Simulation summary

rev-vdW-DF2 predicts that Ga2PCl in P-6m2 has a V/N of 28.5 Å3/atom. SevenNet-0 (machine-learned potential) gives MgCdGe in I-4m2 (remark: doubtful: it relaxed to a cell whose proportions differ from the given one's by over 8%) a second-order elastic constant C11 of 68.64 GPa, a second-order elastic constant C12 of 21.64 GPa, a second-order elastic constant C13 of 39.72 GPa, a second-order elastic constant C33 of 79.58 GPa and a second-order elastic constant C44 of -24.68 GPa. LDA predicts that CoCu in Cmmm has a density of states N(E) averaged over approximately E_F ± 0.2 eV of 1.119 states/eV per atom, an avg. Fermi velocity v_F of 2.978 10⁵ m/s, a spin polarization P close to the Fermi level of -67.56 % and a maximum site-projected spin moment of 1.556 μB. rev-vdW-DF2 gives Si₂CGe in P-4m2 a density of states N(E) averaged over approximately E_F ± 0.2 eV of 0.193 states/eV per atom and an avg. Fermi velocity v_F of 4.730 10⁵ m/s. GFN1-xTB (tight binding) gives CSi3 in P-4m2 (at 6 GPa) a frequency of the lowest Γ-point optical mode (negative values denote imaginary frequencies) of 169.4 1/cm. rSCAN predicts that InGaSe₃ in R-3c (remark: doubtful: it includes the strain energy of another functional's geometry) has an E_form of -0.44 eV per atom. SevenNet-0 (machine-learned potential) predicts that TiAl in P-6m2 (at p = 8 GPa) has a frequency of the lowest Γ-point optical mode (negative values denote imaginary frequencies) of 136.0 1/cm. LDA gives Nb₂MoWFe₈ in P3m1 (remark: doubtful: it includes the strain energy of another functional's geometry) an E_form of -0.22 eV per atom. SevenNet-0 (machine-learned potential) predicts that Na₂AgI₃ in P-3m1 (ε_biax = -0.8% in the (0001) plane) (remark: without LO-TO splitting) has a highest phonon wavenumber at q = 0 (without LO–TO splitting) of 158 1/cm. PBE predicts that Ba₂TiSnO₆ in Pmm2 ((001) in-plane biaxial strain of +1.5%, no out-of-plane cell relaxation) has a calculated minimum direct band gap of 1.974 eV. PBE gives PtSb2 in P-3m1 a density of states N(E) averaged over approximately E_F ± 0.4 eV of 0.519 states/eV per atom. PBEsol gives In₂Ga₂P₃As in R3m (ε_biax = -3% in the (0001) plane) a ΔE vs. the undeformed cell of 21.07 meV/atom and a mean biaxial stress (tension positive) of -4.895 GPa. LDA gives Sc₂YAl₂N₅ in R-3m an E_form of -1.92 eV per atom. rigid-ion Morse (force field) gives MgAl2O4 in Imma (+2.4% biaxial strain in the (010) plane, other dimensions held) a frequency of the lowest Γ-point optical mode (negative values denote imaginary frequencies) of 187.5 1/cm. When LaCoO3 (phase not stated) is measured, the saturation moment per atom is 0.12 μB (10 K, tensile-strained epitaxial film on LSAT(110), magnetization curve). r2SCAN gives LaCoO₃ in Imma a magnetization M of 0.40 μB per atom. r²SCANh gives Zn₂SbI in P3m1 a calculated bandgap of 0.29 eV. PBEsol predicts that Ga₂AlAs₃ in Imm2 (ε_biax = +0.8% in the (001) plane) has a V/N of 23.2 Å3/atom. MACE-MPA-0+D3(BJ) (machine-learned potential) gives YAl₃O₆ in R-3 a G_VRH of 94.50 GPa, a polycrystalline Young's modulus (Hill) of 239.6 GPa, a second-order elastic constant C11 of 367.5 GPa, a second-order elastic constant C12 of 115.4 GPa, a second-order elastic constant C13 of 71.00 GPa and a second-order elastic constant C33 of 309.4 GPa. PBE+D3(BJ) predicts that Nb2S3Se in P-3m1 has a relative energy taking the P-6m2 atomic ordering with 15% unlike-species pairs as zero of -3.142 meV/atom. r2SCAN predicts that PtNi₃Ge₄ in P2₁/m (remark: doubtful: it includes the strain energy of another functional's geometry) has an E_form of -0.32 eV per atom. PBE gives TiHfCN in P4/mmm a density of states N(E) averaged over approximately E_F ± 0.2 eV of 0.293 states/eV per atom and an avg. Fermi velocity v_F of 6.701 10⁵ m/s. PBE predicts that ScInN₂ in P3m1 has an E_form of -0.78 eV per atom. GFN1-xTB (tight binding) predicts that PbSi5N8 in Pm has a bulk modulus K of 145 GPa. HSE06 predicts that a two-dimensional crystal of BN has a calculated minimum direct band gap of 6.119 eV.